With HSE06 hybrid DFT, we obtain for ordered Sn0.5Si0.5O2 (Cmmm) (at a pressure of 10 GPa) a computed smallest direct gap of 4.719 eV.
Calculations on IBr (P21/c) (at a pressure of 2 GPa) with DD-r2SCANH yield a computed band gap of 1.84 eV.